Calculated properties

At the r2SCAN+rVV10 level, an inhibitor layer of CF3C2H4SH (bound by CF3C2H4SH → C3H4SF3* + ½ H2) on bare (110) face of molybdenum (1.54 nm² supercell, coverage of 0.7 molecules/nm²) (remark: its electronic state is in doubt) shows a mean length of the S-Mo bonds to the surface of 2.44 Å, a mean Bader charge of a molecule's largest adsorbed fragment of -0.67 e and a change in the cell's dipole moment from the uninhibited surface (positive if its positive end points outward) of 0.39 e Å.